Relaxed structures from a DFT study of La on Zr's site next to W on Hf's site in HfZrO4 (Pc); polar orthorhombic phase, Hf and Zr in alternate (001) planes

They can include metastable forms, forms that only their symmetry keeps from distorting, and reference structures, such as a clean host or a free molecule. Many lattices were held, and may come from another functional. Learned potentials proposed many of the starting structures, and made any amorphous part.

A supercell with the defect (51 Hf, 1 La, 208 O, 1 W and 51 Zr atoms, charge +1), relaxed in r2SCAN:
312
Lattice="-5.2654 -15.1533 0.008 0.0231 5.0511 -15.2342 15.7886 0 5.0542" pbc="T T T"
O -3.823 -10.281 -13.963
O -1.194 -4.859 -13.977
O 1.44 -0.199 -13.927
O -1.191 0.208 -13.925
O 0.714 -7.935 -13.415
O -1.923 -7.208 -13.418
O 0.718 -2.907 -13.398
O 0.714 2.177 -13.395
O 3.343 2.896 -13.418
O -1.981 -2.116 -13.301
Zr -2.768 -8.909 -12.689
Zr 2.5 -8.924 -12.688
Zr -0.138 -6.237 -12.693
Zr -2.779 -3.863 -12.677
Zr 2.51 -3.867 -12.69
Zr -0.138 -1.184 -12.69
Zr 5.125 -1.183 -12.707
Zr 2.496 1.187 -12.685
Zr 5.127 3.867 -12.695
O -4.02 -10.289 -11.408
O 1.244 -10.295 -11.397
O -1.388 -9.907 -11.408
O 3.877 -9.913 -11.412
O 1.253 -5.248 -11.419
O 6.509 -5.242 -11.418
O -1.385 -4.864 -11.419
O 3.885 -4.861 -11.416
O 1.245 -0.193 -11.396
O 6.507 -0.196 -11.426
O 3.88 0.189 -11.421
O 9.132 0.193 -11.419
O 11.774 4.868 -11.43
O -3.334 -7.91 -10.856
O 1.928 -7.916 -10.857
O 7.187 -7.908 -10.874
O -0.701 -7.241 -10.858
O 4.555 -7.242 -10.866
O 1.937 -2.864 -10.864
O 7.183 -2.861 -10.874
O 4.553 -2.192 -10.88
O 9.802 -2.195 -10.873
O 1.927 2.187 -10.855
O 7.186 2.189 -10.874
O 12.435 2.217 -10.873
O 4.555 2.861 -10.864
O 9.813 2.864 -10.874
O -0.696 -2.185 -10.844
Hf -2.451 -11.269 -10.165
Hf 0.191 -8.93 -10.152
Hf 5.46 -8.929 -10.168
Hf 10.719 -8.918 -10.169
Hf -2.444 -6.219 -10.157
Hf 2.829 -6.222 -10.173
Hf 8.084 -6.223 -10.168
Hf 0.197 -3.868 -10.177
Hf 5.455 -3.875 -10.166
Hf 10.705 -3.88 -10.164
Hf 2.822 -1.167 -10.162
Hf 8.082 -1.174 -10.168
Hf 0.186 1.169 -10.151
Hf 5.454 1.164 -10.177
Hf 10.72 1.18 -10.168
Hf 8.087 3.871 -10.167
Hf 13.35 3.887 -10.176
Hf 13.328 -1.153 -10.124
O -3.832 -10.294 -8.891
O 1.441 -10.308 -8.861
O 6.696 -10.289 -8.898
O -1.199 -9.917 -8.891
O 4.066 -9.902 -8.895
O 9.33 -9.897 -8.9
O 1.431 -5.248 -8.901
O 6.698 -5.242 -8.9
O 11.965 -5.239 -8.909
O 4.064 -4.862 -8.899
O 9.326 -4.861 -8.901
O -1.19 -4.849 -8.912
O 1.435 -0.2 -8.884
O 6.693 -0.197 -8.904
O 11.945 -0.173 -8.886
O 4.064 0.195 -8.899
O 9.325 0.193 -8.902
O 11.218 -2.887 -8.355
O 5.966 2.153 -8.363
O 13.863 2.896 -8.353
O 0.717 -7.943 -8.334
O 5.961 -7.934 -8.348
O 11.23 -7.933 -8.349
O -1.901 -7.218 -8.332
O 3.323 -7.208 -8.338
O 8.594 -7.211 -8.35
O 0.699 -2.902 -8.345
O 5.961 -2.891 -8.345
O 3.335 -2.165 -8.347
O 8.592 -2.16 -8.343
O 0.703 2.16 -8.333
O 11.231 2.169 -8.346
O 3.323 2.895 -8.34
O 8.599 2.887 -8.347
Zr -0.117 -6.204 -7.692
Zr -0.173 -11.324 -7.65
Zr 5.128 -11.288 -7.628
Zr -2.79 -8.908 -7.63
Zr 2.515 -8.914 -7.647
Zr 7.752 -8.914 -7.627
Zr 5.13 -6.225 -7.63
Zr 10.385 -6.231 -7.629
Zr 2.49 -3.856 -7.621
Zr 7.755 -3.868 -7.626
Zr -0.147 -1.197 -7.611
Zr 5.122 -1.184 -7.624
Zr 10.383 -1.181 -7.626
Zr 2.48 1.173 -7.622
Zr 7.759 1.172 -7.641
Zr 13.028 1.189 -7.618
Zr 15.644 3.882 -7.636
O -1.381 -5.004 -6.365
O -4.004 -10.297 -6.333
O 6.494 -10.293 -6.339
O 1.143 -10.231 -6.305
O -1.355 -9.882 -6.325
O 3.836 -9.941 -6.339
O 9.13 -9.908 -6.344
O 1.235 -5.309 -6.335
O 6.501 -5.247 -6.339
O 11.767 -5.247 -6.342
O 3.875 -4.853 -6.34
O 9.136 -4.856 -6.343
O 1.233 -0.19 -6.335
O 6.506 -0.186 -6.346
O 11.775 -0.201 -6.342
O 3.868 0.187 -6.344
O 9.135 0.193 -6.344
O 14.408 0.199 -6.332
O -3.341 -12.965 -5.781
O -0.719 -12.304 -5.814
O -3.346 -7.89 -5.832
O 7.178 -7.907 -5.794
O 4.522 -7.273 -5.82
O 9.815 -7.244 -5.804
O 1.908 -2.851 -5.825
O 7.189 -2.86 -5.797
O 12.449 -2.874 -5.782
O -0.732 -2.232 -5.801
O 4.554 -2.19 -5.795
O 9.824 -2.191 -5.792
O 7.169 2.215 -5.829
O 12.46 2.186 -5.791
O 9.848 2.837 -5.801
O 15.088 2.866 -5.803
O 1.889 -7.997 -5.742
O -0.632 -7.457 -5.726
Hf -2.444 -11.289 -5.09
Hf 2.876 -11.338 -5.072
Hf 8.088 -11.279 -5.084
W 0.218 -8.979 -5.134
Hf 5.459 -8.932 -5.087
Hf 10.711 -8.93 -5.1
Hf 2.847 -6.205 -5.085
Hf 8.088 -6.221 -5.088
Hf 0.189 -3.888 -5.064
Hf 5.461 -3.873 -5.082
Hf 10.718 -3.879 -5.083
Hf 2.813 -1.169 -5.093
Hf 8.09 -1.178 -5.09
Hf 13.353 -1.18 -5.099
Hf 10.733 1.149 -5.087
Hf 0.183 1.168 -5.076
Hf 5.447 1.163 -5.096
Hf -2.524 -6.196 -5.042
O 1.466 -10.395 -3.866
O -1.06 -9.923 -3.934
O 1.553 -5.113 -3.872
O -1.31 -4.766 -3.881
O -3.79 -10.273 -3.812
O 6.709 -10.295 -3.817
O 4.094 -9.935 -3.811
O 9.334 -9.911 -3.825
O 6.717 -5.239 -3.819
O 11.976 -5.248 -3.816
O 4.112 -4.896 -3.825
O 9.339 -4.866 -3.821
O 1.44 -0.18 -3.816
O 6.699 -0.198 -3.828
O 11.968 -0.202 -3.823
O 4.063 0.208 -3.825
O 9.334 0.183 -3.823
O 14.596 0.184 -3.819
O 0.72 -8.197 -3.502
O -2.044 -7.3 -3.357
O -4.559 -12.973 -3.264
O 0.7 -13.018 -3.262
O 3.354 -12.288 -3.263
O 8.596 -12.269 -3.268
O -1.926 -12.225 -3.261
O 5.952 -7.942 -3.279
O 11.232 -7.933 -3.294
O 3.279 -7.229 -3.277
O 8.596 -7.218 -3.273
O 0.683 -2.874 -3.265
O 5.96 -2.886 -3.264
O 11.229 -2.901 -3.259
O 8.596 -2.165 -3.272
O 13.854 -2.173 -3.277
O 3.34 -2.143 -3.288
O 11.237 2.15 -3.273
Zr 10.381 -11.288 -2.553
Zr 2.537 -8.989 -2.567
Zr -2.781 -13.954 -2.536
Zr -0.113 -11.314 -2.538
Zr 5.152 -11.308 -2.527
Zr -2.833 -8.9 -2.501
Zr 7.755 -8.919 -2.546
La -0.053 -6.311 -2.477
Zr 5.128 -6.239 -2.535
Zr 10.381 -6.235 -2.547
Zr 7.753 -3.868 -2.546
Zr 13.021 -3.873 -2.54
Zr 2.518 -3.815 -2.509
Zr -0.144 -1.176 -2.52
Zr 5.121 -1.173 -2.548
Zr 10.388 -1.19 -2.548
Zr 7.757 1.16 -2.544
Zr 13.025 1.171 -2.548
O 1.263 -10.291 -1.282
O 6.506 -10.292 -1.257
O -1.391 -9.907 -1.307
O 3.873 -9.92 -1.252
O 9.138 -9.911 -1.269
O 6.505 -5.249 -1.265
O 11.743 -5.229 -1.261
O 9.127 -4.861 -1.265
O 3.909 -4.849 -1.267
O 6.505 -0.192 -1.262
O 11.769 -0.201 -1.267
O 1.232 -0.143 -1.265
O 3.875 0.211 -1.265
O 9.136 0.188 -1.263
O 14.396 0.174 -1.264
O -1.45 -4.804 -1.166
O 1.356 -5.091 -1.147
O 1.809 -7.821 -0.862
O 1.913 -12.961 -0.72
O 7.178 -12.962 -0.721
O -3.35 -12.941 -0.705
O -0.707 -12.281 -0.705
O 4.553 -12.3 -0.707
O 9.813 -12.297 -0.724
O 7.167 -7.905 -0.726
O 4.514 -7.262 -0.728
O 9.807 -7.249 -0.726
O 7.18 -2.86 -0.714
O 12.451 -2.877 -0.714
O 1.889 -2.754 -0.726
O -0.722 -2.161 -0.687
O 4.542 -2.185 -0.727
O 9.81 -2.188 -0.72
O -0.82 -7.299 -0.454
Hf 0.182 -13.978 0.004
Hf 5.451 -13.993 -0.002
Hf -2.455 -11.26 -0.005
Hf 2.824 -11.292 0.005
Hf 8.083 -11.278 -0.008
Hf 0.189 -8.953 0.027
Hf 5.449 -8.928 0
Hf 10.713 -8.931 -0.02
Hf 2.812 -6.197 -0.01
Hf 8.072 -6.222 -0.01
Hf 5.449 -3.871 -0.011
Hf 10.69 -3.871 -0.006
Hf 0.174 -3.836 0.039
Hf 8.076 -1.173 -0.004
Hf 13.343 -1.185 -0.003
Hf 2.818 -1.136 0.003
O 9.335 -9.923 1.246
O 11.953 -0.19 1.248
O 14.595 0.195 1.248
O -1.202 -14.947 1.275
O 1.434 -10.295 1.255
O 6.698 -10.292 1.259
O 4.064 -9.92 1.261
O 11.912 -5.261 1.257
O 6.679 -5.241 1.252
O 4.048 -4.856 1.254
O 9.307 -4.858 1.257
O 6.688 -0.19 1.262
O 9.321 0.188 1.256
O 5.951 -12.992 1.81
O 3.32 -12.27 1.82
O 8.585 -12.268 1.808
O 11.159 -7.951 1.799
O 5.947 -7.94 1.808
O 3.317 -7.227 1.787
O 8.562 -7.21 1.806
O 5.948 -2.886 1.813
O 11.215 -2.889 1.802
O 8.584 -2.165 1.807
O 13.836 -2.129 1.834
Zr 7.742 -13.974 2.532
Zr 5.117 -11.289 2.536
Zr 10.371 -11.288 2.531
Zr 7.742 -8.918 2.534
Zr 10.353 -6.235 2.541
Zr 7.735 -3.87 2.529
Zr 13.012 -3.864 2.532
Zr 10.374 -1.187 2.532
O 11.737 -10.295 3.816
O 9.113 -9.911 3.81
O 11.735 -5.231 3.812
O 14.383 0.207 3.808
O 12.389 -7.891 4.336
O 9.797 -12.288 4.353

A supercell with the defect (51 Hf, 208 O, 1 W and 52 Zr atoms, charge +2), relaxed in r2SCAN:
312
Lattice="-5.2654 -15.1533 0.008 0.0231 5.0511 -15.2342 15.7886 0 5.0542" pbc="T T T"
O -3.821 -10.293 -13.96
O -1.188 -4.863 -13.973
O 1.444 -0.19 -13.973
O -1.191 0.192 -13.967
O 0.714 -7.932 -13.439
O -1.921 -7.219 -13.423
O 0.708 -2.886 -13.416
O -1.924 -2.164 -13.415
O 0.709 2.163 -13.416
O 3.343 2.889 -13.425
Zr -2.771 -8.917 -12.689
Zr 2.502 -8.919 -12.7
Zr -0.133 -6.23 -12.696
Zr -2.768 -3.864 -12.685
Zr 2.498 -3.865 -12.696
Zr -0.14 -1.182 -12.691
Zr 5.128 -1.184 -12.691
Zr 2.497 1.184 -12.697
Zr 5.129 3.868 -12.704
O -4.02 -10.297 -11.398
O 1.247 -10.291 -11.418
O -1.389 -9.916 -11.416
O 3.879 -9.91 -11.42
O 1.245 -5.242 -11.412
O 6.51 -5.245 -11.424
O -1.387 -4.861 -11.411
O 3.878 -4.861 -11.42
O 1.244 -0.189 -11.414
O 6.506 -0.191 -11.396
O 3.878 0.197 -11.408
O 9.141 0.189 -11.418
O 11.774 4.858 -11.426
O -3.34 -7.911 -10.862
O 1.926 -7.908 -10.872
O 7.188 -7.913 -10.874
O -0.708 -7.241 -10.871
O 4.554 -7.243 -10.874
O 1.925 -2.86 -10.864
O 7.187 -2.858 -10.878
O -0.707 -2.19 -10.862
O 4.552 -2.192 -10.866
O 9.822 -2.19 -10.876
O 1.93 2.192 -10.862
O 7.188 2.19 -10.866
O 12.455 2.19 -10.883
O 4.564 2.863 -10.857
O 9.819 2.859 -10.877
Hf -2.446 -11.273 -10.155
Hf 0.194 -8.916 -10.172
Hf 5.457 -8.928 -10.165
Hf 10.706 -8.934 -10.16
Hf -2.443 -6.224 -10.154
Hf 2.824 -6.22 -10.164
Hf 8.085 -6.227 -10.167
Hf 0.189 -3.879 -10.157
Hf 5.454 -3.885 -10.176
Hf 10.718 -3.878 -10.168
Hf 2.817 -1.17 -10.167
Hf 8.089 -1.178 -10.164
Hf 13.355 -1.167 -10.173
Hf 0.189 1.17 -10.158
Hf 5.456 1.176 -10.151
Hf 10.724 1.172 -10.174
Hf 8.093 3.881 -10.182
Hf 13.351 3.876 -10.174
O -3.816 -10.297 -8.873
O 1.431 -10.297 -8.897
O 6.701 -10.292 -8.899
O -1.191 -9.897 -8.898
O 4.065 -9.915 -8.898
O 9.331 -9.915 -8.901
O 1.433 -5.25 -8.892
O 6.7 -5.244 -8.903
O 11.969 -5.24 -8.906
O -1.197 -4.864 -8.888
O 4.066 -4.857 -8.897
O 9.336 -4.865 -8.904
O 1.437 -0.191 -8.894
O 11.963 -0.192 -8.906
O 4.069 0.188 -8.879
O 9.331 0.203 -8.895
O 6.713 -0.199 -8.849
O 11.228 -7.94 -8.353
O 5.965 -2.889 -8.366
O 11.23 -2.887 -8.354
O 8.606 -2.17 -8.359
O 11.225 2.169 -8.36
O 13.862 2.885 -8.358
O 0.703 -7.95 -8.337
O 5.962 -7.939 -8.346
O -1.934 -7.222 -8.338
O 3.332 -7.215 -8.341
O 8.596 -7.216 -8.349
O 0.703 -2.891 -8.338
O 3.329 -2.155 -8.333
O 0.717 2.169 -8.341
O 5.983 2.171 -8.328
O 3.366 2.889 -8.323
O 8.585 2.891 -8.348
Zr -0.118 -11.25 -7.684
Zr 5.126 -11.28 -7.626
Zr -2.775 -8.921 -7.595
Zr 2.498 -8.911 -7.62
Zr 7.753 -8.919 -7.624
Zr -0.149 -6.241 -7.619
Zr 5.124 -6.234 -7.623
Zr 10.386 -6.237 -7.628
Zr 2.482 -3.88 -7.623
Zr 7.758 -3.874 -7.64
Zr -0.143 -1.186 -7.614
Zr 5.1 -1.218 -7.636
Zr 10.386 -1.189 -7.632
Zr 2.481 1.192 -7.632
Zr 7.778 1.193 -7.638
Zr 13.014 1.186 -7.633
Zr 15.65 3.864 -7.633
O 14.392 0.192 -6.353
O 1.237 -10.353 -6.324
O -4.04 -10.289 -6.313
O 6.494 -10.297 -6.338
O -1.386 -10.03 -6.327
O 3.871 -9.913 -6.337
O 9.133 -9.911 -6.344
O 1.237 -5.248 -6.333
O 6.504 -5.229 -6.343
O 11.77 -5.247 -6.35
O -1.391 -4.874 -6.328
O 3.868 -4.859 -6.337
O 9.129 -4.856 -6.344
O 1.261 -0.187 -6.336
O 11.748 -0.186 -6.347
O 6.382 -0.093 -6.279
O 3.914 0.249 -6.292
O 9.083 0.159 -6.34
O -3.32 -12.947 -5.79
O -3.34 -7.925 -5.774
O 1.919 -7.932 -5.787
O 7.179 -7.908 -5.797
O -0.729 -7.285 -5.806
O 4.548 -7.241 -5.795
O 9.817 -7.242 -5.795
O 1.92 -2.855 -5.792
O 12.448 -2.859 -5.805
O 7.152 -2.806 -5.847
O -0.71 -2.195 -5.787
O 4.538 -2.188 -5.811
O 9.821 -2.204 -5.796
O 12.432 2.2 -5.807
O 9.758 2.82 -5.829
O 15.079 2.857 -5.806
O -0.646 -12.48 -5.698
O 7.13 2.116 -5.691
Hf 2.83 -11.259 -5.067
Hf 8.082 -11.273 -5.088
Hf 0.189 -8.943 -5.074
Hf 5.452 -8.924 -5.084
Hf 10.718 -8.93 -5.091
Hf -2.449 -6.227 -5.073
Hf 2.815 -6.226 -5.082
Hf 8.084 -6.226 -5.088
Hf 0.183 -3.882 -5.077
Hf 5.446 -3.883 -5.097
Hf 10.723 -3.892 -5.092
Hf 2.813 -1.186 -5.09
Hf 8.117 -1.213 -5.061
Hf 13.348 -1.174 -5.095
Hf 0.195 1.174 -5.074
W 5.466 1.162 -5.088
Hf 10.716 1.171 -5.088
Hf -2.507 -11.259 -5.033
O 6.706 -0.148 -3.862
O 4.196 0.24 -3.888
O -3.836 -10.286 -3.8
O 1.424 -10.311 -3.802
O 6.696 -10.29 -3.821
O -1.201 -9.922 -3.81
O 4.055 -9.929 -3.827
O 9.331 -9.911 -3.825
O 1.437 -5.236 -3.812
O 6.693 -5.235 -3.825
O 11.961 -5.246 -3.829
O -1.195 -4.864 -3.811
O 9.328 -4.859 -3.823
O 4.062 -4.848 -3.819
O 1.49 -0.155 -3.808
O 11.971 -0.188 -3.825
O 9.35 0.179 -3.815
O 14.6 0.193 -3.832
O 0.645 -13.03 -3.4
O -4.568 -12.97 -3.261
O -1.942 -12.257 -3.251
O 3.312 -12.274 -3.27
O 8.596 -12.266 -3.273
O 0.692 -7.942 -3.275
O 5.954 -7.94 -3.269
O 11.231 -7.948 -3.268
O -1.934 -7.217 -3.262
O 3.327 -7.216 -3.271
O 8.591 -7.212 -3.271
O 0.71 -2.871 -3.275
O 5.98 -2.87 -3.302
O 11.228 -2.892 -3.278
O 8.595 -2.164 -3.269
O 13.86 -2.163 -3.28
O 3.34 -2.12 -3.271
O 11.221 2.17 -3.287
Zr 10.377 -11.281 -2.551
Zr 10.383 -6.237 -2.552
Zr 13.017 -3.87 -2.553
Zr 13.02 1.185 -2.552
Zr -2.799 -13.933 -2.493
Zr -0.16 -11.273 -2.524
Zr 5.123 -11.285 -2.535
Zr -2.787 -8.899 -2.518
Zr 2.478 -8.913 -2.533
Zr 7.747 -8.917 -2.546
Zr -0.146 -6.233 -2.532
Zr 5.112 -6.235 -2.542
Zr 2.485 -3.857 -2.54
Zr 7.754 -3.886 -2.54
Zr -0.146 -1.186 -2.525
Zr 5.14 -1.211 -2.524
Zr 10.406 -1.192 -2.537
Zr 7.786 1.173 -2.544
O 1.22 -10.284 -1.254
O 6.492 -10.292 -1.263
O -1.398 -9.922 -1.261
O 3.858 -9.914 -1.264
O 9.123 -9.913 -1.267
O 1.234 -5.231 -1.262
O 6.496 -5.239 -1.264
O 11.765 -5.246 -1.271
O -1.4 -4.862 -1.253
O 3.863 -4.857 -1.26
O 9.13 -4.863 -1.265
O 6.504 -0.183 -1.282
O 11.765 -0.187 -1.266
O 3.86 0.18 -1.295
O 9.128 0.187 -1.266
O 14.402 0.191 -1.273
O 1.221 -0.181 -1.249
O 1.879 -12.933 -0.781
O -3.367 -12.957 -0.7
O 7.175 -12.956 -0.723
O -0.737 -12.312 -0.737
O 4.532 -12.305 -0.725
O 9.818 -12.299 -0.723
O 1.908 -7.903 -0.719
O 7.177 -7.91 -0.717
O -0.725 -7.245 -0.713
O 4.542 -7.242 -0.718
O 9.811 -7.24 -0.722
O 1.911 -2.851 -0.719
O 7.167 -2.852 -0.734
O 12.443 -2.857 -0.729
O -0.722 -2.192 -0.709
O 4.546 -2.195 -0.726
O 9.811 -2.195 -0.719
Hf 0.177 -13.983 -0.004
Hf 5.448 -13.978 0
Hf -2.461 -11.266 0.01
Hf 2.807 -11.271 -0.008
Hf 8.076 -11.276 -0.009
Hf 0.177 -8.921 0.007
Hf 5.442 -8.927 -0.004
Hf 10.693 -8.92 -0.012
Hf 2.81 -6.219 -0.002
Hf 8.074 -6.226 -0.005
Hf 0.175 -3.879 0.003
Hf 5.442 -3.886 0
Hf 10.712 -3.884 -0.011
Hf 2.804 -1.169 -0.006
Hf 8.081 -1.182 -0.005
Hf 13.349 -1.175 -0.015
O 11.957 -5.245 1.247
O 6.69 -0.185 1.245
O 14.614 0.185 1.245
O -1.21 -14.964 1.251
O 1.425 -10.29 1.263
O 6.689 -10.293 1.254
O 4.055 -9.914 1.256
O 9.321 -9.912 1.255
O 6.687 -5.241 1.264
O 4.054 -4.861 1.264
O 9.32 -4.858 1.255
O 11.965 -0.189 1.251
O 9.326 0.185 1.25
O 5.951 -12.991 1.809
O 3.318 -12.274 1.795
O 8.583 -12.269 1.804
O 5.948 -7.938 1.811
O 11.215 -7.938 1.806
O 3.318 -7.213 1.813
O 8.584 -7.216 1.804
O 5.952 -2.885 1.808
O 11.217 -2.889 1.803
O 8.58 -2.165 1.809
O 13.855 -2.164 1.8
Zr 7.742 -13.971 2.536
Zr 5.107 -11.286 2.531
Zr 10.357 -11.281 2.539
Zr 7.736 -8.918 2.53
Zr 10.369 -6.231 2.53
Zr 7.739 -3.868 2.539
Zr 13.007 -3.868 2.524
Zr 10.378 -1.185 2.527
O 11.752 -10.292 3.809
O 9.115 -9.911 3.814
O 11.754 -5.243 3.806
O 14.381 0.189 3.805
O 9.795 -12.297 4.355
O 12.435 -7.911 4.355
